First-principles data

compound & symmetry & method & heat of formation [eV/atom] \\
\hline
CaAgGa$_{4}$ & Cmcm, #63 & r2SCAN & -0.3 \\